Compound	Symmetry	Case	Method	Remark	Result
bixbyite In2O3	-	vacant In site (VIn), charge -2, spin 1/2, on the In site with 6 O at a mean 2.19 Å, about C1 symmetry, nucleus: O with 3 In at 2.20 to 2.28 Å, with the most spin	r2SCAN on HSE06 geometries	this charge is never the stable one	quadrupole coupling eQVzz/h of ¹⁷O -11.5 MHz; net spin on the atom (in its Voronoi cell) 0.741 electrons
a 4-atom Pd cluster on graphene	-	unreacted with the surface	r2SCAN+rVV10	this method missed its lab check	energy of the heaped or upright form less the flat-lying form -0.83 eV
Ru adatom on pseudomorphic 2 ML Ag/Mo(110)	-	-	transition-state theory on RPBE with r2SCAN+rVV10's prefactor	not checked against measurements; the added element's arrangement is assumed	rate per path of hopping in the easiest direction (25 °C) 2.4e+07 s⁻¹; rate per path of hopping in the easiest direction (100 °C) 2.6e+08 s⁻¹; rate per path of hopping in the easiest direction (250 °C) 3.9e+09 s⁻¹; rate per path of hopping in the easiest direction (400 °C) 1.7e+10 s⁻¹
F/a-SiO2 at 4.1 F atoms nm⁻²	-	C atom (bonded to H, C and N; one of 2 alike) of intact adsorbed imidazole, coverage 0.69 per nm²	r2SCAN+rVV10	one small patch, and a learned potential made the glass; the surface is metastable, as it has a lower form	bond length C-H 1.07 Å; bond length C-C 1.36 Å; bond length C-N 1.38 Å; height above the adsorbate-free surface's top heavy atom -1.0 Å
HfSiO4 (amorphous)	-	reaction Hf-O + H2 → Hf-H + H-O of one molecule with one Hf-O bond, mean over 3 typical bonds	r2SCAN on r2SCAN+rVV10 geometries	the same calculation in r2SCAN+rVV10 missed its lab check on reaction energies; a learned potential made the glass; the search is unsure in glasses with a metal; at some sites the attacked bond doesn't fully break	reaction energy (from the free gas and the empty glass, negative if favourable) 1.47 eV
CH4 adsorbate on Ni-terminated δ-Ni2Si(100) (lattice axes b < a < c)	-	-	optB88-vdW//rev-vdW-DF2	the same calculation in rev-vdW-DF2 missed its lab check	adsorption energy (negative if bound) -0.26 eV
the reaction AlH(CH3)2* + Ti(CH3)Cl3* → AlH(CH3)2Cl* + Ti(CH3)Cl2* on Al-terminated γ-TiAl(110)	-	-	optB88-vdW//rev-vdW-DF2	this method puts whole depositions too far uphill; a bond is so stretched that an adsorbate may be little more than its pieces	reaction energy (each species adsorbed separately) 0.37 eV
one tantalum atom on free-standing monolayer 1H-MoSe2 with a vacancy of one molybdenum and all its six selenium neighbours	-	where it lands	r2SCAN+rVV10	-	Bader charge of Ta 1.28 e; Hirshfeld moment of Ta 0.01 μB; net spin moment 1 μB; shortest Ta-Se distance 2.59 Å; shortest Ta-Mo distance 2.96 Å
one-OH-one-H-per-dimer Si(100)-(2×1) with all OH on the same side of the row, after 1.7 nm⁻² of the OH is displaced by F	-	reaction OH(surface) + HF(g) → F(surface) + H2O(g), 1.18 nm² cell	r2SCAN+rVV10	this method missed its lab check on metals	mean reaction energy (from zero up to this coverage) -0.36 eV; mean reaction energy (from 0.8 per nm² up to this coverage) -0.38 eV
clean Cu(100)	-	etch step SF6(g) → 2 F (each on 2 Cu) + SF4 (on 1 Cu), where the SF4 is held only through its F, with no bond from its S to the surface (SF6 breaking its S-F bond), 1.01 nm² cell	rev-vdW-DF2//r2SCAN+rVV10	not checked against measurements	adsorption energy before reaction (negative if bound) -0.16 eV; reaction energy (from the separated reactants to the product) -2.48 eV
lutetium nickel phosphide LuNi4P2	P42/mnm	r2SCAN structure	LAK	-	product ρλ of resistivity and mean free path (constant mean free path, along a) 19.0 ×10⁻¹⁶ Ω m²; product ρλ of resistivity and mean free path (constant mean free path, along c) 13.2 ×10⁻¹⁶ Ω m²; product ρλ of resistivity and mean free path (constant mean free path, from the conductivity's mean over directions) 16.6 ×10⁻¹⁶ Ω m²
amorphous ternary oxide containing gallium and zinc in a mole ratio of 1 to 5	-	Zn atom (bonded to 4 O at 1.90 to 2.10 Å), defect-free, quenched sample 1	r2SCAN with semicore states	such values missed their lab check; a learned potential made the glass	quadrupole coupling C_Q of ⁶⁷Zn 38.6 MHz
the reaction CH2CHCH* → CHCHCH* + H* on Si-terminated PtSi(011) (axes b < a < c)	-	-	harmonic transition-state theory on RPBE//rev-vdW-DF2	the barrier may be too low, as DFT didn't follow the whole path	log10 of the forward rate constant in s⁻¹ (200 °C) -3.2; log10 of the forward rate constant in s⁻¹ (300 °C) -0.4; log10 of the forward rate constant in s⁻¹ (400 °C) 1.6; log10 of the backward rate constant in s⁻¹ (300 °C, per site at unit coverages) 2.6
the reaction cyclo[CH(O)CH2CH2CHCHCH]* + O* → cyclo[CCH(O)CH2CH2CHCH]* + OH* on Ru(10-11)	-	-	r2SCAN+rVV10//rev-vdW-DF2	the same calculation in rev-vdW-DF2 missed its lab check	activation barrier from the separately adsorbed reactants 1.34 eV
Sb	Pm-3m	r2SCAN structure	r2SCAN + Boltzmann transport with a constant relaxation time	this method missed its lab check on Hall coefficients for a constant mean free path; without dispersion, so weakly bound layers or chains may lie too far apart; the lattice has imaginary phonons at 295 K in one or more functionals	ordinary weak-field Hall coefficient at 295 K (negative if electron-like) 0.275 ×10⁻¹⁰ m³/C
c-BP	-	interstitial Cl atom (Cl_i), in the growth that favours it most, with chemical potentials relative to the elements of -1.2 eV for Cl	r2SCAN with HSE06 band edges	a lower state may be missing; not converged with the cell's size; not checked against measurements	formation energy with Fermi level at valence band top (charge -1) 11.23 eV
rutile TiO2 with 2 Bi_Ti and 1 V_O per 8-f.u. cell	-	lowest arrangement found, stress-free, space group Cm	r2SCAN+rVV10	not checked against measurements	effective coordination number of Bi 5.2; largest displacement of Bi from its ideal site 0.60 Å; largest displacement of O from its ideal site 0.43 Å
Zr-Cu-Bi compound Zr5CuBi3	P63/mcm	r2SCAN structure	LAK + Boltzmann transport with a constant mean free path	the same calculation in r2SCAN missed its lab check; so anisotropic that a polycrystal's value can lie far from the mean	ordinary weak-field Hall coefficient at 295 K (negative if electron-like) (field along a) 3.50 ×10⁻¹⁰ m³/C; ordinary weak-field Hall coefficient at 295 K (negative if electron-like) (field along c) -7.86 ×10⁻¹⁰ m³/C; ordinary weak-field Hall coefficient at 295 K (negative if electron-like) (averaged over directions) -0.282 ×10⁻¹⁰ m³/C
B substituting for Si at the Σ3 (112)[1-10] symmetric tilt grain boundary in fluorite CoSi2	-	substituting on the most open Si site, one solute atom per 1.04 nm²	r2SCAN	not checked against measurements	segregation energy from a substitutional site in bulk CoSi2 (negative if bound) -0.45 eV
lanthanum zinc germanide La2Zn3Ge6	Cmcm	r2SCAN structure, axes c < a < b	LAK	-	mean Fermi velocity 4.95 ×10⁵ m/s
gas-phase reaction PMe2(OSiMe3) → PMe2 + OSiMe3	-	-	a collision-limit estimate on PBE0-D3(BJ)	not checked against measurements	log10 of an upper bound on the high-pressure rate constant in s⁻¹ (200 °C) -24.3; log10 of an upper bound on the high-pressure rate constant in s⁻¹ (300 °C) -16.6; log10 of an upper bound on the high-pressure rate constant in s⁻¹ (400 °C) -11.2
the gas-phase dissociative ionization e⁻ + RhCl(PF3)2 → Rh(PF3)2⁺ + Cl + 2 e⁻	-	-	PBE0-D3(BJ)//ωB97X-D3(BJ)	not checked against measurements	thermochemical threshold energy at 0 K 11.17 eV
aqueous oxidation of the Si-Si bond of SiH(OH)-SiH2 in the ring SiH(OH)(SiH2)4 (a cluster model of amorphous silicon) by peracetic acid	-	3 further explicit waters, etchant at 1 mol/L, multistep oxidation	ωB97M-V/SMD//B3LYP-D4	this method missed its lab check	gas-phase electronic part of the Gibbs energy barrier at 25 °C 5.7 kJ/mol; continuum solvation part of the Gibbs energy barrier at 25 °C 5.6 kJ/mol; zero-point part of the Gibbs energy barrier at 25 °C 5.3 kJ/mol; thermal enthalpy part of the Gibbs energy barrier at 25 °C -3.2 kJ/mol; entropic (-TΔS) part of the Gibbs energy barrier at 25 °C 63.7 kJ/mol
the Sc adatom on Al/Sc-terminated L12 Al3Sc(211)	-	ideal cut, lowest-energy termination	RPBE + transition-state theory with r2SCAN vibrations	the same calculation in r2SCAN missed its lab check on pure metals' adatoms; uses lower magnetic states in which it wasn't relaxed	log10 of the defect's own diffusion coefficient in cm²/s at 300 °C (along [01-1]) -4.3; log10 of the surface mass-transport diffusivity δD in cm³/s at 100 °C (along [01-1], stoichiometric crystal) -30.3; log10 of the surface mass-transport diffusivity δD in cm³/s at 300 °C (along [01-1], stoichiometric crystal) -23.3; log10 of the surface mass-transport diffusivity δD in cm³/s at 400 °C (along [01-1], stoichiometric crystal) -21.3
decomposition of *CH3OH to *CH3 and *OH over ScSi(010) terminated by both Sc and Si (lattice constants c < a < b)	-	-	RPBE//rev-vdW-DF2	the program warned about an electronic state	activation barrier from the adsorbed reactant 0.96 eV
amorphous In-Ga-Zn oxide (In:Ga:Zn = 1:3:2)	-	In atom (neighbours O at 2.12, 2.15, 2.16, 2.24, 2.29 and 2.32 Å; nearest metal Ga at 3.02 Å; 2.46 Å from the defect) at interstitial H (charge +1; as a hydroxyl; nearest metals Zn at 2.4 Å, In at 2.5 Å, In at 2.8 Å, Ga at 2.9 Å and Zn at 2.9 Å)	LAK ΔSCF on r2SCAN geometries	not checked against measurements; a learned potential made the glass; without the cell's charged background, about 0.2 eV higher per unit of positive charge	core-level In 3d binding-energy shift (relative to its element's mean in the defect-free film) 0.27 eV
amorphous Si3N4 with surface densities of 4.3 NH2 and 4.3 NH per nm²	-	AlCl3 adsorbed, 1.16 nm² cell	transition-state theory on rev-vdW-DF2//r2SCAN+rVV10	not checked against measurements; one patch of a glass that a learned potential made; the slab has a lower form	Arrhenius activation energy of molecular desorption (250 °C) 2.22 eV; log10 of the rate constant of molecular desorption in s⁻¹ (150 °C) -9.4; log10 of the rate constant of molecular desorption in s⁻¹ (250 °C) -4.4; log10 of the rate constant of molecular desorption in s⁻¹ (350 °C) -0.9; log10 of the rate constant of molecular desorption in s⁻¹ (450 °C) 1.5
zinc-blende SiGe	F-43m	Sn on Ge's site, an ordered alloy, charge 0, atom: Si with 3 Ge at 2.39 Å and 1 Sn at 2.54 Å, 2.5 Å from the defect	PBEsol ΔSCF on r2SCAN geometries	such values missed their lab check; metastable, as the same atoms form a lower defect; one k-point can split like atoms by about 0.3 eV; the frozen core may make Si's shifts 10 to 20% too large	core-level Si 2p binding-energy shift (relative to the perfect crystal) -0.15 eV
Σ31 (7-32)[11-2] symmetric tilt grain boundary in bcc Nb	-	-	PBEsol + Landauer transport	the same calculation in r2SCAN missed its lab check	specific resistance 0.513 fΩ m²; mean electron reflection probability 49.6 %; Landauer conductance per area 0.9665 ×10¹⁵ S/m²
amorphous oxide with a metal composition of In:Ga:Zn = 2:1:1	-	Zn atom (bonded to 5 O at 1.93 to 2.28 Å), defect-free, quenched sample 3	r2SCAN	such values missed their lab check; a learned potential made the glass	quadrupole coupling C_Q of ⁶⁷Zn -19.9 MHz; field-gradient asymmetry η 0.64
structurally distorted (100)-oriented cubic TaN with a bare surface	-	Si atom (bonded to 4 H, and to N of the surface) of intact adsorbed SiH4, coverage 0.65 per nm²	RPBE ΔSCF on r2SCAN+rVV10 geometries	not checked against measurements; the thin slab distorts; the surface is metastable, as it has a lower form; the slab is probably too thin, so it may be 0.4 eV off; at best metastable, as a reacted form is lower	core-level Si 2p3/2 binding-energy shift (relative to Si bonded to 4 H in gaseous SiH4, after adding the adsorbate-free surface's work function) -2.47 eV
polar orthorhombic HfO2 (space group Pca2_1) with 9.38% of the cations replaced by Sc and 9.38% by P	-	stress-free, one quasi-random Hf26Sc3P3O64 cell	LDA	not checked against measurements	Hill bulk modulus 181 GPa; Hill shear modulus 85 GPa